Simulation summary

| Compound | Space group | System | Functional | Remark | Single-atom spring constant k_max along the stiffest direction with all other atoms clamped [eV/Å²] | on-site force constant along the intermediate principal axis (all other atoms fixed) [eV/Å²] | Minimum principal value of the onsite force-constant tensor Φ_ii (all other atoms clamped) [eV/Å²] |
|---|---|---|---|---|---|---|---|
| rutile (TiO₂) | - | Al–H defect pair (Al_Ti–Hᵢ), charge 0, C1 symmetry, atom: the defect's Al, with 6 O and 1 H as neighbours | r2SCAN meta-GGA | the perfect host has unstable modes in r2SCAN | 20.7 | 15.0 | 12.5 |
| wurtzite ZnO | P63mc | Ag on Zn's site next to S on O's site, charge 0, nearly C3v symmetry, atom: the defect's S, with 3 Zn and 1 Ag as neighbours | r2SCAN meta-GGA | - | 12.7 | 11.8 | 11.7 |